Sc3SnO in Pm-3m / HSE06 / volume 17.4 Å3/atom
GaAlTeS2 in Cmc21 / MACE-MPA-0+D3(BJ) (machine-learned potential) (remark: doubtful: the cell and its end members may not have kept one structure) / excess enthalpy over a mechanical mixture of Cmc21 GaAlS3 and Cmc21 GaAlTe3 56.19 meV/atom
YBiS3 in P21/m / PBEsol / E_f -1.24 eV/atom
BaAg2MoS4 in I222 / r²SCAN (remark: not the ground state) / maximum spin magnetic moment on a single atom 1.284 μB
ordered Ca2NCl0.5I0.5 in R-3m / r²SCAN (remark: without LO-TO splitting) / highest Γ-point phonon frequency 492 cm^-1
PbCdSSe in P3m1 / PET-OMat-S (machine-learned potential) / G_VRH 16.02 GPa / Young's modulus E in the Hill approximation 42.54 GPa / single-crystal elastic constant C11 66.89 GPa / single-crystal elastic constant C12 29.35 GPa / single-crystal elastic constant C13 29.11 GPa / single-crystal elastic constant C33 62.22 GPa
BiRhCl6 in C2, on the lattice of BiRhBr6 / HSE06+D3(BJ) (remark: without LO-TO splitting) / highest Γ-point phonon frequency 312 cm^-1
CaSiO3 in Imma / r²SCAN / computed minimum vertical band gap 5.017 eV
Ga5N2As2Sb in R3m / LDA (remark: doubtful: it includes the strain energy of another functional's geometry) / E_f -0.06 eV/atom
TiRuNiAl in F-43m, on the lattice of TiFeNiAl / PBEsol / near-Fermi-level density of states (DOS, window half-width ≈ 0.2 eV) 0.692 states/eV per atom / average Fermi velocity 3.447 10⁵ m/s / maximum spin magnetic moment on a single atom 0.000 μB
ordered CaCdSi0.25Ge0.75 in I4mm / r²SCAN+SOC / volume 23.6 Å3/atom
Ba3SeTe2 in Immm / rev-vdW-DF2 / hole conductivity effective mass (directional harmonic mean) 0.339 m₀ / G_VRH 20.64 GPa / Young's modulus E in the Hill approximation 51.44 GPa / Hill-averaged Poisson ratio 0.246 / speed of sound (longitudinal, polycrystalline) 3.502 km/s
Rb2TiF4Cl2 in C2/m / r²SCAN (remark: without LO-TO splitting) / highest Γ-point phonon frequency 599 cm^-1
Ca2Cu4Te3Se in Cm, at 1.5 GPa / rev-vdW-DF2 / volume 22.4 Å3/atom
CdHOBr in P63mc / r²SCAN / static relative permittivity 8.6
La4Pd2Zn2BC in I4/mmm, +2.4% uniaxial strain along [100] / PBEsol / volume 22.5 Å3/atom
Mn4CoPd in P4/mmm / PBEsol (remark: doubtful) / crystal density 8.736 g/cc / nearest-neighbor distance averaged over all atoms 2.469 Å / unit cell dimension a 2.959 Å / length of lattice vector c 8.357 Å / d_avg (Mn site to first-shell neighbours) 2.664 Å
Sc3VO4Br4 in Fmm2, at 1.5 GPa / r²SCAN+D3(BJ) / net magnetization 0.17 μB/atom
PtO2 in P63mc, -1% biaxial strain in the (0001) plane / rev-vdW-DF2 / lowest Γ-point phonon frequency excluding acoustic modes (imaginary reported as negative) 29.81 cm^-1 / orientation-averaged phonon thermal conductivity at 300 K 264.5 W/(m·K) / κ_lat ⊥ c at 300 K 395.2 W/(m·K) / average κL at 300 K (isotopically pure) 282.2 W/(m·K)
Cs2VI3F in Immm, +3% uniaxial strain along [010] / LDA / near-Fermi-level density of states (DOS, window half-width ≈ 0.2 eV) 0.461 states/eV per atom / spin polarization near the Fermi level 100 % / maximum spin magnetic moment on a single atom 2.618 μB
Zr2AuZn in Cmmm / r²SCAN+rVV10 / near-Fermi-level density of states (DOS, window half-width ≈ 0.2 eV) 0.794 states/eV per atom / average Fermi velocity 4.994 10⁵ m/s
Ba2ScO3F in P4/nmm, -2.4% uniaxial strain along [001], other dimensions held / r²SCAN (remark: without LO-TO splitting) / highest Γ-point phonon frequency 614 cm^-1
FeNi7 in Fm-3m / HSE06 / net magnetization 1.20 μB/atom
PbGe2Si5 in I-42m / AM05 / G_VRH 48.73 GPa / Young's modulus E in the Hill approximation 119.5 GPa / single-crystal elastic constant C11 120.5 GPa / single-crystal elastic constant C12 47.48 GPa / single-crystal elastic constant C13 49.04 GPa / single-crystal elastic constant C33 120.8 GPa
RbLi2Sb in Amm2 / r²SCAN / volume 31.1 Å3/atom
SrSiO3 in Pm-3m, -2.4% uniaxial strain along [110], other dimensions held / HSE06 / computed minimum vertical band gap 5.594 eV
TaTiGe2Si2 in C2 / PBEsol (remark: without LO-TO splitting) / highest Γ-point phonon frequency 372 cm^-1
ScBr2Cl in C2/m / vdW-DF2 / E_f -2.17 eV/atom
Hf2TiSe4Te2 in C2/m / rev-vdW-DF2 / E_f -1.10 eV/atom
WPt4 in I4/m / HSE03 / volume 15.1 Å3/atom
BaAu2O2 in I41/amd / r²SCAN / E_f -1.27 eV/atom
chalcopyrite AgTlSe2 in I-42d, -1.5% biaxial strain in the (100) plane / r²SCAN / lowest Γ-point phonon frequency excluding acoustic modes (imaginary reported as negative) 21.37 cm^-1